Computed values

MnBeZn₂O₄ in #121 by SevenNet-l3i5 (machine-learned potential) => lowest zone-center optical phonon frequency (negative if imaginary) 144.4 1/cm
In₄AlN₅ in #160 by PET-OMAD-S (machine-learned potential) => lowest zone-center optical phonon frequency (negative if imaginary) 52.76 1/cm, lattice thermal conductivity at 300 K, averaged over x, y and z 47.78 W m⁻¹ K⁻¹, lattice thermal conductivity κ⊥ (normal to c) at 300 K 54.60 W m⁻¹ K⁻¹, orientation-averaged phonon thermal conductivity at 300 K for isotopically pure material 48.10 W m⁻¹ K⁻¹
Hf₂IClBr₄ in #6 by r2SCAN+D3(BJ) => lowest zone-center optical phonon frequency (negative if imaginary) 41.93 1/cm
Pt₄AgTiCu₄ in #47, under 10 GPa by PET-OMat-S (machine-learned potential) => lowest zone-center optical phonon frequency (negative if imaginary) 41.24 1/cm
TaNi₂Al in #123 by DFT-HSE06 => lowest zone-center optical phonon frequency (negative if imaginary) 139.7 1/cm
LaHgSbO in #129 by DFT (LDA) => lowest zone-center optical phonon frequency (negative if imaginary) 41.96 1/cm
Co4Ni5 in I4/mmm by MACE-MPA-0 (machine-learned potential) => lowest zone-center optical phonon frequency (negative if imaginary) 167.9 1/cm
nickel germanide (NiGe) in #198 by SevenNet-0 (machine-learned potential) => lowest zone-center optical phonon frequency (negative if imaginary) 65.81 1/cm
chalcopyrite cadmium silicon phosphide, +2% equibiaxial strain in (100) by DFT-PBEsol => lowest zone-center optical phonon frequency (negative if imaginary) 65.89 1/cm, ⟨ε∞⟩ 11.23, zero-frequency electronic refractive index (directional average) 3.351; vs measured: unstrained CdSiP2 (I-42d): refractive index 3.379 (at 632.8 nm, along c, 300 K)
CsRb₂BiF₆ in #146, +1% biaxial strain parallel to (0001), zero out-of-plane strain by DFT-PBEsol => lowest zone-center optical phonon frequency (negative if imaginary) 57.86 1/cm, ⟨ε∞⟩ 2.250, zero-frequency electronic refractive index (directional average) 1.500, birefringence Δn (ne − no) -0.016
Ta₃W₅ in #229 by DFT-PBEsol => lowest zone-center optical phonon frequency (negative if imaginary) 142.2 1/cm
In2Al2P3Sb in R3m, +1% biaxial strain in the (11-20) plane by DFT-PBEsol => lowest zone-center optical phonon frequency (negative if imaginary) 41.77 1/cm
ZrW₂S₂Se₄ in #5 by rVV10 => lowest zone-center optical phonon frequency (negative if imaginary) -101.5 1/cm
cadmium pyrophosphate (Cd₂P₂O₇) in #12, at the lattice parameters of Co₂P₂O₇ by DFT-r2SCAN => lowest zone-center optical phonon frequency (negative if imaginary) -69.84 1/cm
CaSr₃S₄ in #65 by PET-OMat-S+D3(BJ) (machine-learned potential) => lowest zone-center optical phonon frequency (negative if imaginary) 88.69 1/cm, lattice thermal conductivity at 300 K, averaged over x, y and z 8.816 W m⁻¹ K⁻¹, orientation-averaged phonon thermal conductivity at 300 K for isotopically pure material 8.906 W m⁻¹ K⁻¹
HfNb2MoO6 in R3, on the lattice of HfV2MoO6 by DFT-PBEsol (remark: doubtful: the cells may be in different spin or electronic states, so their differences needn't come from the stated change) => lowest zone-center optical phonon frequency (negative if imaginary) -192.3 1/cm
Li₄Cl₃Br in #221, +2.4% equibiaxial strain in (001) by WC => lowest zone-center optical phonon frequency (negative if imaginary) 83.97 1/cm
MgSc₂Pd₃ in #123 by PET-OMat-S (machine-learned potential) => lowest zone-center optical phonon frequency (negative if imaginary) 78.25 1/cm
ZrAuIn in #216 by DFT-r2SCAN => lowest zone-center optical phonon frequency (negative if imaginary) 153.6 1/cm
1T-platinum(IV) sulfide, +1.5% equibiaxial strain in (101̄0) by r2SCAN+D3(BJ) => lowest zone-center optical phonon frequency (negative if imaginary) 301.2 1/cm
Ta₂PdSi₂ in #71, at the lattice parameters of Zr₂PdSi₂ by DFT-r2SCAN => lowest zone-center optical phonon frequency (negative if imaginary) 31.16 1/cm
anti-CdI2-type dititanium oxide, shear strain of +3% between the [112̄0] and [11̄00] directions by HSE12s => lowest zone-center optical phonon frequency (negative if imaginary) 182.5 1/cm
Cs2NaCdF6 in Fm-3m, +2.4% biaxial strain in the (001) plane by DFT-PBEsol => lowest zone-center optical phonon frequency (negative if imaginary) 60.00 1/cm
xenon difluoride (XeF₂) in #139 by PET-OMAD-S+D3(BJ) (machine-learned potential) => lowest zone-center optical phonon frequency (negative if imaginary) 119.1 1/cm
CdSnGeO₄ in #26 by DFT-r2SCAN => lowest zone-center optical phonon frequency (negative if imaginary) 66.10 1/cm
Cd₅Se₃Te₂ in #71 by DFT-r2SCAN => lowest zone-center optical phonon frequency (negative if imaginary) -31.45 1/cm
Hg₈SSe₇ in #156 by PET-OMAD-S (machine-learned potential) => lowest zone-center optical phonon frequency (negative if imaginary) 12.46 1/cm
CdTlAs3O6 in R3 by HSE03 => lowest zone-center optical phonon frequency (negative if imaginary) 38.62 1/cm
CaAsH in #11 by DFT-PBEsol => lowest zone-center optical phonon frequency (negative if imaginary) 70.19 1/cm
Mg₂Zn₅S₇ in #160 by DFT-PBEsol => lowest zone-center optical phonon frequency (negative if imaginary) 32.67 1/cm, ⟨ε∞⟩ 5.451, lattice thermal conductivity at 300 K, averaged over x, y and z 15.69 W m⁻¹ K⁻¹, lattice thermal conductivity κ⊥ (normal to c) at 300 K 18.51 W m⁻¹ K⁻¹, lattice thermal conductivity in the c direction at 300 K 10.06 W m⁻¹ K⁻¹, orientation-averaged phonon thermal conductivity at 300 K for isotopically pure material 16.57 W m⁻¹ K⁻¹
cuprous phosphide (Cu₃P) in #194 by DFT-PBEsol => lowest zone-center optical phonon frequency (negative if imaginary) -37.40 1/cm
Ba₃P₂Se₈ in #166 by r2SCAN+D3(BJ)-ATM => lowest zone-center optical phonon frequency (negative if imaginary) -36.60 1/cm